{"formula": "single hole in the corundum polymorph of Ga2O3 subjected to +3% and +1% strains", "xc": "PBEsol with a tuned U", "energy lowering from the delocalized to the self-trapped state [eV]": 1.14, "migration energy Em [eV]": 0.332, "vertical trap depth [eV]": 2.79}